Computed values

formula; space group; functional; volume per atom [A^3/atom]
AlSiTe3; P-31m; r2SCAN+rVV10; 29.3
Gd2MoO6; Ccce; DFT-r2SCAN; 13.3